DFT results

ordered Ge0.4375Si0.5625 (P1, triclinic) / HSE06 / net magnetic moment μ 0.00 μ_B/atom
MnP-type nickel monosilicide (Pnma, orthorhombic) / r2SCAN / resistivity ρ at 300 K 9.3 micro-ohm cm [expt.: resistivity = 14 μΩ cm]
Ba5In6O14 (Cmc2_1, orthorhombic), temperature: 300, mass of: In, mass: 69.7 / Boltzmann equation in r2SCAN, with In's mass set to 69.7 / mean phonon Γ/ω at room temperature (r2SCAN BTE, atomic mass of one species altered) 8.55 %
Bi2Pd3S2 (I2_13, cubic) / Ziman's formula (on r2SCAN's electron-phonon coupling, with PBEsol's spin-orbit correction) / temperature coefficient of the phonon-limited resistivity at room temperature (r2SCAN, with any spin-orbit correction) 0.345 % per K
As2NiO6 (P-31m, trigonal) / r2SCAN+U / formation energy from the elements -1.42 eV per atom
Sr3Al2O6 (R-3c) / r2SCAN / shear modulus 48 GPa / Young's modulus 125 GPa
orthorhombic praseodymium gallate / HSE06 / V/N 11.7 Å^3/atom
Cd2Na2Te5Tl3 (C2/m, monoclinic) / r2SCAN+rVV10 / mass density 6.62 g cm⁻³ / energy above the convex hull of competing phases 59 meV per atom / cohesive energy (E_coh) 2.58 eV per atom / Fermi-level density of states 0.21 per eV per atom
AgGaLi2 (F-43m, cubic) / r2SCAN / bulk modulus 54 GPa
Ba3C3IrN3 (P6_3/m, hexagonal) / r2SCAN / mass density 5.26 g cm⁻³ / energy above the convex hull of competing phases -127 meV per atom / cohesive energy (E_coh) 5.83 eV per atom
tin(IV) sulfide (SnS2) (I-42d, tetragonal) / HSE06 with spin-orbit coupling, on the junction's k-mesh / calculated bandgap of the junction crystal including SOC 2.96 eV
Sn3GeO8 (Immm) / r2SCAN / largest principal value of the r2SCAN BTE lattice thermal conductivity tensor at room temperature 34.51 W/m-K
AgIn2AsS2 (Cm) / r2SCAN+rVV10 / V/N 25.6 Å^3/atom
monoclinic calcium gallate / r2SCANh / calculated direct gap Eg^dir 4.70 eV / calculated energy gap including spin-orbit interaction 4.70 eV / mass density 4.39 g cm⁻³ / energy above the convex hull of competing phases 1 meV per atom
Cd2HgS2Se (Cmc2_1, orthorhombic) / HSE06 / calculated direct gap Eg^dir 1.39 eV
W2N (P63/mmc) / r2SCAN+rVV10 / net magnetic moment μ 0.00 μ_B/atom
Ag2O4SiZn (Pc, monoclinic), (10-1) surface plane / r2SCAN / surface energy γ 0.83 J/m^2
Nb2GaC MAX phase (P63/mmc), (20-21) surface / r2SCAN / surface energy γ 2.16 J/m^2
MgPRh (P2_13, cubic) / r2SCAN / mass density 5.11 g cm⁻³ / energy above the convex hull of competing phases 213 meV per atom / cohesive energy (E_coh) 4.13 eV per atom / Fermi-level density of states 0.23 per eV per atom
CHf6 (P-31m, trigonal) / the Boltzmann equation for a metal (r2SCAN, scaled by Ziman's formula, with PBEsol's spin-orbit correction) / r2SCAN Ziman electron-phonon resistivity at 77 K, SOC-corrected where applicable 11.69 micro-ohm cm
CdCu2S3SeSi (Cm, monoclinic) / r2SCAN / shear modulus 30 GPa / Young's modulus 79 GPa
Ba3Nb4O12 (Im-3m, cubic), (100) surface plane / r2SCAN / surface energy γ 1.05 J/m^2
LiMn2O11P3 (C2, monoclinic) / r2SCAN / shear modulus 38 GPa / Young's modulus 97 GPa
GaS3Sc (Cmc2_1, orthorhombic), temperature: 900, carriers: electrons, doping: 19 / phonons at Γ and the response to a field (r2SCAN+rVV10) / low-frequency dielectric constant used as input to AMSET 11.2 / polar phonon effective energy ħω_eff 45 meV